Computed values

compound & symmetry & method & result \\
\hline
Ca$_{2}$GaAlO$_{5}$ & Ima2, #46 & r2SCAN & electron mass (along a) 0.46 m_e; electron mass (along c) 0.46 m_e; electron mass (along b) 0.50 m_e \\
CuPuSnS$_{3}$ & P2$_{1}$/m, #11 & r2SCAN & magnetisation 0.42 T \\
CoZnSb$_{6}$ & C2/m, #12 & r2SCAN+rVV10 & states at the Fermi level per eV per atom of its element (Co 3d) 0.54; states at the Fermi level per eV per atom of its element (Zn 3d) 0.035; states at the Fermi level per eV per atom of its element (Sb 5s) 0.041; states at the Fermi level per eV per atom of its element (Sb 5p) 0.34 \\
RbTl3I4 & Cmmm & r2SCAN+rVV10 shifted to the HSE06 gap & onset of direct absorption at 1 per μm 3.11 eV; calculated onset above band gap 0.18 eV; onset of direct absorption at 10 per μm 3.77 eV; direct absorption at 589 nm 0.00 per μm; efficiency of an ideal solar cell 0.5 μm thick by direct absorption 3.8 % \\
CdTe & Pnma, #62 & r2SCAN + spin-orbit coupling & valence spin splitting 0.00 meV; valence spin splitting coefficient α 0.00 eV Å; conduction spin splitting 0.00 meV; conduction spin splitting coefficient α 0.00 eV Å \\
Ru2GaB & Cmcm & r2SCAN & quadrupole coupling size (Ga) 3.68 MHz; highest NQR line (Ga) 2.10 MHz; field gradient Vzz (B) -0.38 ×10²¹ V/m²; field gradient's asymmetry (B) 0.34; quadrupole coupling size (B) 0.373 MHz; highest NQR line (B) 0.190 MHz \\
Cs2ThBr8 & C2/m & r2SCAN+rVV10 & electrons per atom (filled shells, Cs 5p) 6.0; band centre from the valence band top (filled shells, Cs 5p) -7.03 eV; electrons per atom (filled shells, Th 6d) 2.1; electrons per atom (filled shells, Th 5f) 0.6; band centre from the valence band top (filled shells, Th 5f) -1.07 eV; electrons per atom (filled shells, Br 4p) 5.3 \\
Mg$_{2}$Ag$_{5}$Sn$_{2}$ & Amm2, #38 & r2SCAN & nearest neighbours (Mg–Ag) 2.78 Å; nearest neighbours (Ag–Sn) 2.80 Å; nearest neighbours (Ag–Ag) 2.82 Å \\
zinc blende CuI & - & r2SCAN+rVV10 & distance to the next valence band 0.00 eV \\
NaC$_{4}$N$_{3}$ & P-1, #2 & r2SCAN & nearest neighbours (C–N) 1.16 Å; nearest neighbours (C–C) 1.39 Å; nearest neighbours (Na–N) 2.38 Å \\
CaLaY$_{2}$Fe & P4/mmm, #123 & r2SCAN & volume 32.7 Å³ per atom \\
AgBi$_{2}$SbTe$_{4}$ & P2/m, #10 & r2SCAN+rVV10 & resistivity times mean free path along worst axis 15.0 ×10⁻¹⁶ Ω m² \\
TbCr$_{2}$Si$_{2}$ & I4/mmm, #139 & r2SCAN & interband ε2 (0.5 eV) 8.5; interband ε2 (0.75 eV) 27; interband ε2 (1 eV) 23; interband ε2 (1.25 eV) 19; interband ε2 (1.5 eV) 12; interband ε2 (2 eV) 29 \\
BaSr7Nb8O24 & Pm-3m & r2SCAN & bulk modulus 177 GPa \\
Y$_{5}$Sc$_{4}$Rh$_{4}$ & I4/m, #87 & r2SCAN & width of hyperbolic range 0.00 eV; mean interband ε2 from 800 to 2500 nm 37 \\
Nb2Co2AlBi & I-42d & r2SCAN & volume 17.1 Å³ per atom \\
CaEuFeNbO$_{6}$ & F-43m, #216 & r2SCAN+U & electrons per atom (filled shells, Eu 5d) 0.8; band centre from the Fermi level (filled shells, Eu 5d) -5.13 eV; electrons per atom (filled shells, Eu 4f) 6.6; band centre from the Fermi level (filled shells, Eu 4f) -0.14 eV; electrons per atom (filled shells, Fe 3d) 5.7; band centre from the Fermi level (filled shells, Fe 3d) -7.24 eV \\
Ti$_{5}$Ga$_{2}$Te$_{2}$ & Cmce, #64 & r2SCAN & states at Fermi level with spin-orbit coupling 0.43 per eV per atom \\
Ca$_{4}$Al$_{5}$ & P6$_{3}$/mmc, #194 & r2SCAN & electrons per atom (filled shells, Al 3p) 2.8; band centre from the Fermi level (filled shells, Al 3p) -2.54 eV \\
Sc$_{2}$PdAl$_{6}$ & P-3m1, #164 & r2SCAN & states at the Fermi level per eV per atom of its element (Sc 3d) 0.95; states at the Fermi level per eV per atom of its element (Pd 4d) 0.24; states at the Fermi level per eV per atom of its element (Al 3p) 0.25 \\
BaVSeS$_{2}$ & Amm2, #38 & r2SCAN & states at the Fermi level 0.42 per eV per atom \\
C13H11BrO2S & P-1 & r2SCAN+rVV10 & mean Bader basin volume (C) 10.5 Å³; mean Bader basin volume (H) 6.4 Å³; mean Bader basin volume (O) 16.0 Å³; mean Bader basin volume (S) 15.9 Å³; mean Bader basin volume (Br) 35.7 Å³ \\
BaAuInSn$_{2}$ & Imm2, #44 & r2SCAN & mean interband ε2 from 800 to 2500 nm 27 \\
Ba2PdCuSb2 & P-6m2 & r2SCAN+rVV10 & formation energy -0.94 eV per atom \\
Hf$_{2}$Ni$_{2}$Ir$_{2}$ZnAl & P-4m2, #115 & r2SCAN & mean Bader charge (Hf) 1.71 e; mean Bader charge (Ni) -0.54 e; mean Bader charge (Ir) -2.22 e; mean Bader charge (Zn) 0.28 e; mean Bader charge (Al) 1.82 e \\
Rb2ThBr4Cl2 & C2/m & r2SCAN+rVV10 & electron density of states mass 16 m_e; effective density of conduction states at 300 K 1.6e+21 per cm³; distance to the next conduction band 0.16 eV; hole mass 2.0 m_e; hole density of states mass 3.6 m_e; effective density of valence states at 300 K 1.7e+20 per cm³ \\
NaZnAlF$_{6}$ & P-31c, #163 & r2SCAN & volume 12.0 Å³ per atom \\
RhPt$_{5}$ & C2/m, #12 & r2SCAN & mean Bader charge (Rh) 0.28 e; mean Bader charge (Pt) -0.06 e \\
CsTl(SO$_{4}$)$_{2}$ & P-3, #147 & HSE06 & calculated band gap 4.32 eV \\
RbLiGe & C2/m, #12 & r2SCAN+rVV10 & nearest neighbours (Ge–Ge) 2.33 Å; nearest neighbours (Li–Li) 2.67 Å; nearest neighbours (Rb–Ge) 3.53 Å \\
Rb$_{2}$HfF$_{6}$ & P4$_{2}$/mnm, #136 & r2SCAN & cohesive energy with spin-orbit coupling 5.09 eV/atom \\
Ce$_{2}$HfTaN$_{5}$ & Cmc2$_{1}$, #36 & r2SCAN & magnetic moment 0.00 μB per atom \\